Calculated properties

KNaPo2 (space group P63/mmc) by HSE06 => computed energy gap 0.5 eV
HgAsO3 (space group P-31m) by HSE06 => computed smallest direct gap 2.92 eV
WS2 (dopant: Ta, doping density: 10^19.5/cm³, growth: 900 °C at anion share 0.75) by HSE06 defect energies in mass action (remark: an upper limit) => log10 of the compensating charge concentration in cm⁻³ 12
YNbSi (space group P4/nmm, No. 129), compare: mixture by RPBE => GGA-RPBE atomic volume 21.28 Å³/atom, RPBE formation energy -0.644 eV atom⁻¹, RPBE max. site moment 0.21 Bohr magnetons
copper(II) sulfide (CuS) (space group F-43m, No. 216), (311) slab by r2SCAN => surface energy 0.6 J/m^2
millerite (NiS) (space group R3m) by PBE => magnetization M 0.0 μB per atom
LiNb3O3 (space group Pm-3m, No. 221) by r2SCAN => magnetization M 0.0 μB per atom
w-aluminum nitride by r2SCAN => computed smallest direct gap 4.88 eV [measured: band gap = 6.2 eV (wurtzite, 298 K)]
Si: the Si(001) surface with 1 Ge, 1 O, 1 Si and 3 H added, structure 0f98ff by PBEsol => E − E_start -0.39 eV
cadmium chloride (CdCl2) (space group C2/m, No. 12) by r2SCAN+D4 => magnetization M 0.0 μB per atom
BaRh2Sb2 (space group I4/mmm, No. 139) by r2SCAN+rVV10 => E_f -0.8 eV atom⁻¹
(Be, Te) co-doped GaAs–25% AlAs (10^18.6 cm⁻³ Be, 10^17.55 cm⁻³ Te) annealed at 400 °C after growth at 400 °C in 10^−1 bar of hydrogen at anion share 1 by r2SCAN => log₁₀ of the hole density in cm⁻³ 18.56, dopant supersaturation 0.00282 eV
Li4Pt3 (space group P6/mmm, No. 191) by PBE => volume per atom 16 Å³/atom
Cs2NaInF6 (space group Fm-3m) by HSE06 => computed energy gap 7.8 eV
Al2SeS2 (space group R-3m) by r2SCAN+rVV10 => E_f -1.1 eV atom⁻¹
BaAl2ThN4 (space group P21) by r2SCAN+rVV10 => crystallographic density D_x 6.65 g/cm³, E_hull (compound itself excluded from the hull) 135 meV atom⁻¹, cohesive energy 5.86 eV atom⁻¹
CaMgGa2C6 (space group P6mm, No. 183) by r2SCAN => volume per atom 13 Å³/atom
FeRuP (space group Pnma, No. 62) by r2SCAN => E_f -0.4 eV atom⁻¹
SnS (dopant: Na, doping density: 10^18.56/cm³, growth: 300 °C at anion share 1) by r2SCAN (remark: in holes, at the solubility limit) => base-10 logarithm of the doping limit per cm³ 20.09
RaZnOSe (space group Cmcm, No. 63) by r2SCAN => E_b (hydrogenic donor) 13.06 meV, donor Bohr radius 33.6 angstrom, effective static dielectric constant seen by a point charge 16.2
RbY2F7 (space group Cmmm, No. 65) by r2SCAN+U, at the ground state's structure => estimated E_CBM − E_5d for Eu²⁺ 1.18 eV
SrCu (space group R-3m) by r2SCAN+rVV10 => interlayer sliding barrier 1.38 meV/Å^2, barrier height for layer gliding (at the higher-barrier gap where there are two) 1.38 meV/Å^2
Cs4Li3F7 (space group P321) by r2SCAN => energy gain upon hole self-trapping 1.30 eV, self-trapped hole (STH) level above E_v 4.30 eV
β-BaCu2S2, (103) slab by r2SCAN+rVV10 => surface energy 0.6 J/m^2
CuZn3Te4 (space group P63mc, No. 186) by PBE => crystallographic density D_x 5.62 g/cm³, E_hull (compound itself excluded from the hull) 43 meV atom⁻¹, cohesive energy 2.39 eV atom⁻¹, DOS(E_F) 0.42 per eV per atom
Ac2SbTe (space group R-3m, No. 166) by r2SCAN => magnetization M 0.0 μB per atom
K2Pt(NO2)3Cl3 (space group P21/m, No. 11) by HSE06 => computed smallest direct gap 4.09 eV
KZrTe2 (space group R-3m, No. 166) by r2SCAN+rVV10 => magnetization M 0.1 μB per atom
(AlN)_7(GaN)_3 stack between GaN and Zr (ε = +0.5%, In in channel layer 2) by PBE (remark: planes in order from the GaN) => sheet electron density 18.3 10¹²/cm², barrier height (mean) 1.48 eV, min. buckling of a nitride atomic layer 0.57 angstrom, depth of the 2DEG 3.86 angstrom, subband spacing 0.770 eV
cesium hexafluoroiodate(V) (CsIF6) (space group R-3, No. 148) by r2SCAN, averaged at 300 K => ⟨m_h*⟩ 18.28 m_0
Ca2ZnO2Cl2 (space group I4/mmm) by r2SCAN+rVV10 => crystallographic density D_x 3.66 g/cm³, cohesive energy 4.64 eV atom⁻¹
Ce:{Lu9Y3}[Al8](Al12)O48 by PBEsol => lattice parameter a of the host crystal 11.873 angstrom